compound, space group, case, method, remark, result
zinc atom replacing selenium in a free-standing 2H-WSe2 monolayer, -, -, rev-vdW-DF2, not checked against measurements, formation energy when neutral (from hcp Zn and solid Se) 3.46 eV
O2 adsorbed on monolayer MoSe2 (freestanding), -, associative (non-dissociative) adsorption at 0.66 nm⁻², HSE06-D3//r2SCAN+rVV10, "not checked against measurements; at best metastable, as a reacted form is lower in r2SCAN+rVV10", adsorption energy (negative if bound) -0.11 eV
SiH2I2 adsorbed on GaN(0001) with OH on 3/4 of the top Ga atoms and H2O on the remaining 1/4, -, "coverage 0.95 per nm², reacted: split into SiOH3I (with OH from the surface, unbound) and I (on Ga), 1 I-Si bond opened", RPBE-D3//r2SCAN+rVV10, "not checked against measurements; the slab has an unscreened polarization field; the surface is metastable, as it has a lower form; other products may be lower", reactive adsorption energy from the gas (negative if exothermic) -1.45 eV
monoclinic O2Zr, -, "pair made of a carbon dopant on an oxygen site and a carbon dopant on an oxygen site (C_{O}–C_{O}), charge -1, spin 1/2, on the O site with 4 Zr at a mean 2.21 Å and the O site with 3 Zr at a mean 2.09 Å, about C1 symmetry, nucleus: O with 3 Zr at 2.03 to 2.16 Å, 2.99 Å from the atom with the most spin", DFT-HSE06, this charge is never the stable one, principal ¹⁷O hyperfine value (smallest in size) -1.11 MHz; principal ¹⁷O hyperfine value (middle in size) -1.26 MHz; principal ¹⁷O hyperfine value (largest in size) -11.1 MHz; core-polarization part of the isotropic ¹⁷O hyperfine coupling 2.43 MHz
"2H-WS2:Te (P63/mmc, 6.25% S-site substitution, [Te] = 2.3×10²¹ cm⁻³)", -, "layered bulk crystal, periodic neutral dopants, pristine r2SCAN+rVV10 cell, no SOC", r2SCAN on r2SCAN+rVV10 geometries, the same calculation in HSE06 missed its lab check; other states lie between the host-like edges, calculated change in the band gap on doping (between the host-like band edges) -0.110 eV
Si vacancy with added 2 H near the interface of SiO2 on the polar faces of 4H-SiC, -, "d = 0.7 Å into 4H-SiC, interface 1: SiO2/Si-face 4H-SiC(0001)", TASK, one site in one model; one charge is only metastable; the passivant doesn't stay bonded at the defect; the defect moves or rebonds away from this site; includes a wider rearrangement of the stack; its depth differs with its charge; a broken-symmetry spin state; the same calculation in HSE06 missed its lab check, transition level above valence band of 4H-SiC (+4/0) -0.61 eV; transition level above valence band of 4H-SiC (+2/0) -1.53 eV
W_Ga + H near the interface of amorphous Al2O3 on amorphous InGaZnO4, -, distance from interface 2 into the amorphous InGaZnO4: 2.6 Å, DFT-HSE06, one site in one model; includes a wider rearrangement of the stack; an unsure charge correction; its depth differs with its charge; not checked against measurements, passivation reaction energy (negative if exothermic) exchanging atoms with H2 molecules (Fermi level at mid-gap of amorphous InGaZnO4) -2.22 eV
orthorhombic MoN, "Pnma, #62", gold dopant on a molybdenum site (Au_{Mo}), RPBE on r2SCAN geometries, "not checked against measurements; the perfect host can distort, which makes this less sure", solution energy (against bulk Au and bulk Mo) 4.60 eV
4H-SiC, P63mc, "Y on Si's site, on the quasi-cubic site of Si, net spin 1 μB at charge 0 and 0 μB at charge -1", DFT-HSE06, "such barriers missed their lab check, and real ones can be far lower", classical capture barrier from the configuration-coordinate curves (electron capture at charge 0) 2.32 eV; Marcus capture barrier (electron capture at charge 0) 2.07 eV; Marcus capture barrier (hole capture at charge -1) 0.07 eV
m-HfO2, -, "pair made of an interstitial nitrogen atom and a titanium dopant on a hafnium site (N_{i}–Ti_{Hf}), spin-polarized, total moment 0 μB at charge state -1 and 1 μB at charge state -2, not the lowest-energy structure but a metastable one at charge state -2", DD-r2SCAN, one charge is never the lowest (negative U); one vibration describes it poorly; such values missed their lab check, "Huang Rhys factor (charge -1, from the geometry of charge -2) 38; effective phonon energy (charge -1, along the -1/-2 configuration coordinate) 25 meV; Huang Rhys factor (charge -2, from the geometry of charge -1) 31; effective phonon energy (charge -2, along the -1/-2 configuration coordinate) 28 meV; emission width at 0 K (electron capture at charge -1) 0.42 eV"
gaseous WF6(PMe3), -, name: hexafluoro(trimethylphosphine)tungsten, G0W0@ωB97X-D3(BJ)//ωB97X-D3(BJ), not checked against measurements, "binding energy of occupied level 7 (counted from the highest, with levels of like energy grouped) 14.1 eV; binding energy of occupied level 8 (counted from the highest, with levels of like energy grouped) 14.4 eV; binding energy of occupied level 9 (counted from the highest, with levels of like energy grouped) 14.7 eV; binding energy of occupied level 10 (counted from the highest, with levels of like energy grouped) 14.9 eV; binding energy of occupied level 11 (counted from the highest, with levels of like energy grouped) 15.3 eV; binding energy of occupied level 12 (counted from the highest, with levels of like energy grouped) 15.4 eV"
gaseous AlCl2(hfac), -, name: dichloro(hexafluoroacetylacetonato)aluminium, binary-encounter-Bethe (BEB) theory on G0W0 levels//ωB97X-D3(BJ), not checked against measurements, total electron-impact ionization cross section at 100 eV 25.5 Å²; total electron-impact ionization cross section at 200 eV 22.0 Å²; total electron-impact ionization cross section at 500 eV 13.8 Å²; total electron-impact ionization cross section at 1000 eV 8.63 Å²
bare Al(111) slab, -, "O atom (in CO; bonded to C) of the adsorbed product of the step CoCp(CO)2 → Co(C5H5)(CO)* + CO*, adsorption density 0.91 nm⁻²", r2SCAN on r2SCAN+rVV10 geometries, the product may have lower forms, "Bader charge of O (ground state) -1.13 e; Bader charge of O (with the core hole, counting its charge) -0.75 e; adsorbate's gain of Bader electrons with the core hole (which overstates the charge transfer) 1.15"
α-cristobalite SiO2(101) slab bearing 4.9 single silanols (≡Si-OH) per square nanometer of surface, -, "band of the rock of CH3 bonded to Si (the highest in wavenumber of 3 such; 3 modes per cell) at the reacting site before the step O-SiMe3* + SiH2Cl2 → O-SiH2Cl* + SiMe3Cl (earlier: SiMe3(NMe2) binds at O-H and loses NMe2 as HNMe2), in-plane cell area of 1.6 nm²", r2SCAN+rVV10, such values missed their lab check in r2SCAN+rVV10, harmonic wavenumber (intensity-weighted mean) 858 cm-1; harmonic wavenumber with D in place of H 751 cm-1
free-standing (11-20)-cut membrane of corundum-structured Ga2O3 (R-3c) comprising 10 cationic layers, -, "hkl relative to a 5.0 Å × 5.0 Å × 13.4 Å cell, unpassivated", r2SCAN+rVV10, not checked against measurements, surface stress along the cell's 5.33 Å edge (positive if tensile) 1.37 N/m; surface stress perpendicular to the cell's 5.33 Å edge (positive if tensile) 3.76 N/m; magnitude of the shear surface stress along the cell's 5.33 Å edge 1.11 N/m
"Hf0.5Zr0.5O2:C in the monoclinic P21/c phase, C on 1.56% of the anion sublattice, compensating V_O on 1.56% of sites", -, "relaxed lattice parameters and positions (zero stress), one Hf16Zr16CO62 SQS, no configurational averaging", DFT-r2SCAN, not checked against measurements, energy relative to the polar Pca21 phase -66.2 meV per formula unit